Crystal, Case, Functional, Remark, net Al growth per cycle at 100 °C [atoms/nm²], net Ta growth per cycle at 100 °C [atoms/nm²]
thermal ALD of Al3Ta on Al-terminated Al3Ta(110) using Ta(CH3O)5 and then Al(C2H5)3, "doses: 10 Pa for 2 s then 100 Pa for 10 s, with 5 s purges", a mean-field microkinetic model on RPBE//rev-vdW-DF2 (worse than guessing on published processes), "this model missed its lab check; the model has no sink for the precursor's carbon, so any that stays limits growth; saturation is unsure, as dense layers rebuild the surface; no growth of Al3Ta, with solid Ta2C favoured; that may be false, as this functional puts deposition too far uphill; not yet steady", 0.00, 0.00